BiLaOSe₂ (100) (space group P4/nmm, tetragonal), 8.2 Å film
functional: PBE+D3
ionization potential: 4.86 eV

C₂SiZr (112̄0) (space group R3m, rhombohedral), 9.9 Å film
functional: GGA-PBEsol
ionization potential: 3.66 eV

GeI₄Sn, nanosheet
functional: GGA-PBE
ionization potential: 5.82 eV

paratellurite (O₂Te), (001) surface, 9.3 Å film
functional: HSE06@PBE
ionization potential: 6.31 eV

Ga₂SSe (space group P3m1, trigonal), nanosheet, 2 layers
functional: HSE06@PBE
ionization potential: 6.04 eV

Al₄AsP₂Sb (112̄0) (space group R3m, rhombohedral), 4.1 Å film
functional: LDA
ionization potential: 5.84 eV

CsF₂Na (112̄0) (space group R3̄m, rhombohedral), 7.6 Å film
functional: GGA-PBE
ionization potential: 5.63 eV

AsGa, slab cut parallel to the (101̄0) plane, about 10 Å thick, with P for the outermost As
functional: HSE06@PBE
ionization potential: 5.59 eV